Computed values

formula & symmetry & method & E_form [eV atom⁻¹] \\
\hline
La3Ni2IrO9 & #15 & r2SCAN+U & -2.5 \\